Q: What does the filling of voids (a learned potential's choice of filling) give for the Lu-Ru compound LuRu (space group No. 221)?
A: The H atoms taken up per formula unit is 3.

Q: What does the filling of voids (a learned potential's choice of filling) give for the zirconium rhodium silicide ZrRhSi (space group No. 62) (element: H)?
A: The H atoms taken up per formula unit is 1.

Q: What does the filling of voids (a learned potential's choice of filling) give for the gadolinium copper germanide GdCuGe (space group No. 187) (element: H)?
A: The H atoms taken up per formula unit is 1.

Task: estimate the the filling of voids (a learned potential's choice of filling) result for the gadolinium nickel silicide GdNiSi (space group No. 187) (element: H).
Answer: H atoms taken up per formula unit 1